Calculated properties

crystal & space group & case & lab value & functional & remark & result \\
\hline
CO2 & P42/mnm & at 1 GPa & - & HSE06+D3 & doubtful: two programs disagree under rVV10 & unit cell dimension a 4.186 angstrom; dilatation ΔV/V -9.250 % \\
Tl3AsS3 & R3m & - & a = 9.571, c = 6.989 Å (ellisite, hexagonal axes, X-ray diffraction), density 7.18 g/cm³ (ellisite, calculated from X-ray cell) & PBEsol & - & unit cell dimension a 9.446 angstrom; lattice parameter c 6.975 angstrom; crystal density 7.248 g/cm3; mean NN distance 2.586 angstrom; distance from arsenic to the closest atom in its first coordination shell 2.270 angstrom; maximum distance from As to its first-shell neighbors 2.270 angstrom \\